Simulation summary

Task: estimate the RPBE on r²SCAN geometries result for dissolved Mn in ZrSi2 (space group Cmcm) (rich limits set by the pure elements or spontaneous vacancies, ignoring other compounds) (remark: the same calculation in r2SCAN missed its lab check).
Answer: Zr-rich equilibrium activation enthalpy of diffusion via V_Zr, with its most stable site as the zero of energy 9.52 eV and equilibrium activation energy for diffusion by the Zr vacancy mechanism, relative to its most stable site (Si-rich limit) 6.20 eV